| crystal | symmetry | method | remark | alloy formation enthalpy from the P1 parent compounds AlPOSe₃ and AlPOTe₃ [meV atom⁻¹] |
|---|---|---|---|---|
| AlPOTe₂Se | P1, triclinic | HSE06 | doubtful: it includes the strain energy of another functional's geometry | 6.355 |